## t-ZrO2
GGA-PBE results
theoretical Eg: 4.03 eV
measured: band gap 5.8 eV (tetragonal)

## Hf2Zr3TiN6 in P3m1
GGA-PBEsol results
a: 3.169 angstrom
c-axis length: 15.53 angstrom

## intermetallic GaAlBi2(11-20) in #156, 8.9 Å thick layer
GGA-PBEsol results
mean distance to the closest neighbouring atom: 2.721 angstrom
z_max − z_min of the slab's atomic positions: 7.312 angstrom
shortest interatomic distance: 2.700 angstrom

## MnAs (manganese arsenide) in #62, (100) surface, 8.1 Å thick layer
GGA-PBE results
net spin moment: 1.37 Bohr magnetons per atom

## LaTeCl in #62, Br-on-Te substitution (BrTe), Br doping level: 12.5%
LAK results
theoretical max. energy gap near EF: 1.437 eV
theoretical HOMO-LUMO energy gap ΔEHL: 0.000 eV

## ScCu3In2O6 (scandium copper indium oxide) in #12, (010) surface, 4.9 Å thick layer
GGA-PBEsol results
surface energy γ: 1.02 J/m²

## wurtzite CdSe(10-10) in #186, 7.4 Å thick layer
LDA results
mean distance to the closest neighbouring atom: 2.534 angstrom
z_max − z_min of the slab's atomic positions: 5.434 angstrom
shortest interatomic distance: 2.496 angstrom

## intermetallic TiAgAl2(110) in #123, 8.1 Å thick layer
GGA-PBEsol results
mean distance to the closest neighbouring atom: 2.747 angstrom
z_max − z_min of the slab's atomic positions: 6.163 angstrom
shortest interatomic distance: 2.727 angstrom

## W2S3Se in #31, nanosheet, 1L nanosheet
PBE+D3(BJ) results
cleavage energy Ecl: 0.56 J/m²

## SnGeSeTe in R3m, (11-20) surface, 6.4 Å film
HSE06@PBE results
EA: 4.05 eV

## GaIn2AsP2 in #9
PET-OMAD-S (machine-learned potential) results
ΔHf: -0.25 eV per atom

## GaAs (gallium arsenide), neutral missing Ga atom (VGa), Ga-rich case, periodic cell with 32 atoms
GGA-PBEsol results
remark: doubtful
formation enthalpy: 3.32 eV

## InTaO4 (indium tantalum oxide), slab cut parallel to the (001) plane, around 8 Å in thickness
GGA-PBE results
EA: 3.92 eV

## rutile CrO2(001) in #136, 7.2 Å thick layer
MACE-MPA-0 (machine-learned potential) results
surface energy γ: 1.39 J/m²

## In2Ga6Se5S3 in P3m1, Cd substituting for Ga (site 2 of 6), 16.7% Cd
PBE+D3(BJ) results
remark: doubtful
c-axis length: 31.84 angstrom

## intermetallic Fe3Pt2Ni3 in #115
r²SCAN results
N(E) within ~0.4 eV of EF: 0.706 states/eV per atom
degree of spin polarisation around EF: -61.72 %
largest atomic spin magnetic moment: 3.214 Bohr magnetons

## Au2Na2TeSe in #38
HSE06 results
theoretical Eg: 0.00 eV

## ScInN2 (scandium indium nitride) in #123, (110) surface, 9.1 Å thick layer
r²SCAN results
EA: 3.50 eV

## BeZn2S3 (beryllium zinc sulfide) in #156, In-on-Zn substitution (InZn) (site 2 of 2), In doping level: 25%
r²SCAN results
a: 3.701 angstrom
c-axis length: 9.630 angstrom
avg. dopant–NN distance (4 neighbors): 2.659 angstrom
relative change in mean atomic volume: 6.667 %

## ZrHf3S5Se3 in #6
r2SCAN+D3(BJ) results
effective mass of electrons: 0.51 m₀

## lonsdaleite Si(11-20), hydrogen-terminated film, 11.4 Å thick
LDA results
EA: 3.72 eV

## TiIrSi2 (titanium iridium silicide) in #31, (100) surface, 5.9 Å thick layer
PET-MAD-S 1.6 (machine-learned potential) results
surface energy γ: 1.56 J/m²

## Sb4Se2STe3 in #1
PBE+D3(BJ) results
mixing energy relative to Sb4S3Te3 and Sb4Se3Te3 in the P1 structure: 0.689 meV/atom

## CdSnSeTe in R3m, neutral Sn-on-Te antisite, 28-atom cell, from the pure elements
MACE-MPA-0 (machine-learned potential) results
formation enthalpy: 1.14 eV

## BN in #187, S-on-N substitution (SN) (site 2 of 2), 1 out of 18
LDA results
total spin moment per cell: 0.981 Bohr magnetons
largest atomic spin magnetic moment: 0.059 Bohr magnetons

## Ag in Fm-3m, Au substituting for Ag, 1 in 27
rev-vdW-DF2 results
remark: doubtful: it includes the strain energy of another functional's geometry
energy of substitution: -0.20 eV

## AgCrS2 (silver chromium sulfide) in #160, (11-20) surface, 7.1 Å thick layer
r²SCAN results
net spin moment: 0.75 Bohr magnetons per atom

## PdSe2 (palladium selenide) in #205, (001) surface, 9.4 Å thick layer
MACE-MPA-0 (machine-learned potential) results
surface energy γ: 0.19 J/m²

## Ba2ZrTiO6 in Fm-3m, neutral Ba vacancy, 30-atom cell, from the pure elements
SevenNet-l3i5 (machine-learned potential) results
formation enthalpy: 8.22 eV

## Nb3CN2 in #187, W-on-Nb substitution (WNb) (next to 3 C and 3 N), 1 out of 12
GGA-PBEsol results
a: 2.954 angstrom
c-axis length: 8.540 angstrom
avg. dopant–NN distance (6 neighbors): 2.201 angstrom
relative change in mean atomic volume: -0.694 %

## CsRbCd2Br6 (cesium rubidium cadmium bromide) in #225
rev-vdW-DF2 results
remark: doubtful
harmonic mean of the directional hole effective masses: 1.182 m₀

## Ge2Si in #119
HSE06@PBE results
theoretical max. energy gap near EF: 1.014 eV
theoretical HOMO-LUMO energy gap ΔEHL: 1.014 eV